Within r2SCAN, Ca2CuSnGeAs (P21/m) is found to have an energy given off on taking up N2 of 1.55 eV per molecule and a mass that the first step takes up as N2 of 6.8 %.
intermetallic Zr₂Ir₃Pt₃ (P4mm, no. 99) was studied in r2SCAN, where its energy given off on taking up N2 equals 1.42 eV per molecule and its mass that the first step takes up as N2 equals 1.4 %.
Within r2SCAN, intermetallic SrHg (Pm3̄m, no. 221) is found to have an energy given off on taking up N2 of 1.65 eV per molecule and a mass that the first step takes up as N2 of 1.6 %.
intermetallic Sr₃ZnSn₃ (Imm2, no. 44) was studied in r2SCAN, where its energy given off on taking up N2 equals 0.61 eV per molecule and its mass that the first step takes up as N2 equals 2.7 %.
intermetallic SrZnSn (P6₃/mmc, no. 194) was studied in r2SCAN, where its energy given off on taking up N2 equals 0.24 eV per molecule and its mass that the first step takes up as N2 equals 5.2 %.
Within r2SCAN, lanthanum rhodium antimonide (LaRhSb) (Pnma, no. 62) is found to have an energy given off on taking up N2 of 2.73 eV per molecule and a mass that the first step takes up as N2 of 1.3 %.
Ca2CuGe2As (P3m1) was studied in r2SCAN, where its energy given off on taking up N2 equals 1.55 eV per molecule and its mass that the first step takes up as N2 equals 7.7 %.
Sr2PtHg (Amm2) was studied in r²SCAN+rVV10, where its energy given off on taking up N2 equals 2.10 eV per molecule.
intermetallic Ca₄Cu₂ZnSn₅ (Pm, no. 6) was studied in r2SCAN, where its energy given off on taking up N2 equals 1.36 eV per molecule and its mass that the first step takes up as N2 equals 0.9 %.
YPtGe (I41md) was studied in r2SCAN, where its energy given off on taking up N2 equals 2.50 eV per molecule and its mass that the first step takes up as N2 equals 2.0 %.